| Formula | Functional | Remark | Interfacial work of separation [J/m2] |
|---|---|---|---|
| WN(0001) (P6̄m2) on a CaF₂(111) (Fm3̄m) substrate | r²SCAN+rVV10 | this method failed a lab check: work of separation | 0.784 |